Simulation summary

WTiO<sub>5</sub> in #107 / HSE06 / computed lowest direct band-gap energy E<sub>dir</sub>: 1.879 eV
Fe<sub>2</sub>LaBaO<sub>6</sub> in #225 / PBEsol / DOS within ~0.2 eV of E<sub>F</sub>: 0.338 states/eV per atom / spin polarisation of the electronic states near the Fermi level: -45.90 % / maximum atom-resolved spin moment: 2.751 Bohr magnetons
TiHf2NbO8 in Pmmm, -1.2% biaxial strain in the (100) plane / SCAN (remark: doubtful) / DOS within ~0.4 eV of E<sub>F</sub>: 0.248 states/eV per atom / spin polarisation of the electronic states near the Fermi level: 40.02 %
NbWTe4 in Pmn21, -1.2% biaxial strain in the (100) plane / PBE+D3(BJ) (remark: doubtful) / E<sub>strain</sub>: 2.982 meV per atom
InSc<sub>3</sub>YN<sub>5</sub> in #160 / MACE-MPA-0+D3(BJ) (machine-learned potential) / elastic tensor component C<sub>44</sub>: 116.0 GPa
Mg4S3Te in Pm / PBE0@PBE / computed band gap: 3.60 eV
Hf<sub>2</sub>FeCuO<sub>6</sub> in #146 / PBE / formation energy per atom: -2.26 eV/atom
AuScSe2 in I41/amd / PET-MAD-S 1.6 (machine-learned potential) / minimum optical phonon frequency ω<sub>min</sub> at the Γ point (imaginary modes negative): -45.83 cm⁻¹